Pb₄C₃Ge [I4̄2m, no. 121] | GGA-PBEsol | heat of formation 1.26 eV atom⁻¹
NaAgCd₄Ga₂Se₈ [Pm, no. 6] | HSE | heat of formation -0.77 eV atom⁻¹